We ran DFT (r2SCAN) on MgZrTiO5 (space group C2/m) and found that its formation enthalpy is -3.4 eV atom⁻¹.
When a (101)-oriented tetragonal triuranium silicide surface (7.3 Å film) is calculated with DFT (r2SCAN), the E$_{vac}$ − E$_F$ is 3.3 eV.
We ran hybrid DFT (HSE06) on a (110)-oriented film of Ru$_2$Rh$_2$NiAl$_5$ (about 8 Å thick, with Ir for the outermost Ru) and found that its E$_{vac}$ − E$_F$ is 4.8 eV.
When W2Ga2Al7 (space group C2/m) is calculated with hybrid DFT (HSE06), the electronic DOS in a window of about ±0.4 eV centered on the Fermi energy is 0.261 states/eV per atom.
When the (110) surface of Na2LiRhH6 (space group Fm-3m) (5.1 Å film) is calculated with HSEsol, the computed lowest direct band-gap energy E$_{dir}$ is 4.488 eV.
When SrAgAl5Ga (space group P4mm) is calculated with hybrid DFT (HSE06), the volume per atom is 20 Å³ per atom.
When Ba$_2$SrTiAl$_2$O$_9$ (space group No. 164) is calculated with MS2 (remark: doubtful: the average over energy may be far from the value at the Fermi level itself, and can even change the other way), the electronic DOS in a window of about ±0.4 eV centered on the Fermi energy is 0.663 states/eV per atom.
When a (001)-oriented Sc$_3$Hf$_2$N$_4$ surface (space group No. 12) (20.2 Å film) is calculated with r2SCAN+SOC, the electronic DOS in a window of about ±0.2 eV centered on the Fermi energy is 0.400 states/eV per atom.